TlBa₂SbO₆ (Fm3̄m), -1.5% biaxial strain in the (001) plane by r²SCANh → theoretical electronic band gap 1.2 eV
Rh₄TiMg₃ (P4/mmm), +2.4% uniaxial strain along [001] by r2SCAN → theoretical electronic band gap 0.0 eV
Bi₂Ca₂Sr₂Se (I4/mmm), at 1 GPa by HSE06 → theoretical electronic band gap 1.0 eV
Li2MnZrSe4 (P2/m), spins alternating (010) planes by r2SCAN → theoretical electronic band gap 0.2 eV
Ta₆O (C2/m) by r2SCAN → theoretical electronic band gap 0.0 eV
TlY₂CsTe₄ (P6̄m2), +2.4% biaxial strain in the (0001) plane by GLLB-SC → theoretical electronic band gap 2.4 eV
ordered Sr₀.₈Ca₀.₂Te (R3̄m) by evGW@r²SCAN → theoretical electronic band gap 3.0 eV
CuBeSe2 (I-42d), +0.5% uniaxial strain along [110] by HSE06 → theoretical electronic band gap 0.0 eV